With full matrix elements in PBEsol, on HSE06's bands, we obtain for the lithium beryllium aluminum telluride LiBe$_{2}$AlTe$_{4}$ in I-4 (carriers: holes) a hole mobility from full matrix elements of 180 cm²/(V s).
Calculations on Au2S in Pbcm (carriers: holes) with full matrix elements in PBEsol, on HSE06's bands yield a hole mobility from full matrix elements of 470 cm²/(V s).
With full matrix elements in PBEsol, on HSE06's bands, we obtain for inverse perovskite SrLiH$_{3}$ in Pm-3m (carriers: holes) a hole mobility from full matrix elements of 450 cm²/(V s).
With full matrix elements in PBEsol, on HSE06's bands, we obtain for LaHSe in P-6m2 (carriers: holes) a hole mobility from full matrix elements of 110 cm²/(V s).
With full matrix elements in PBEsol, on HSE06's bands, we obtain for LuHSe in P-6m2 (carriers: holes) a hole mobility from full matrix elements of 290 cm²/(V s).
With full matrix elements in PBEsol, on HSE06's bands, we obtain for beta-MgH$_{2}$ in Pa-3 (carriers: holes) a hole mobility from full matrix elements of 56 cm²/(V s).
With full matrix elements in PBEsol, on HSE06's bands, we obtain for Mg2Al2Se4S in P-3m1 a hole mobility from full matrix elements of 26 cm²/(V s).
With full matrix elements in PBEsol, on HSE06's bands, we obtain for ordered Cs$_{0.5}$Rb$_{0.5}$Au in Fm-3m (carriers: holes) a hole mobility from full matrix elements of 200 cm²/(V s).
With full matrix elements in PBEsol, on HSE06's bands, we obtain for 6R-PbI$_{2}$ (carriers: holes) a hole mobility from full matrix elements of 22 cm²/(V s).
With full matrix elements in PBEsol, on HSE06's bands, we obtain for half-Heusler MgNaP (carriers: holes) a hole mobility from full matrix elements of 16 cm²/(V s).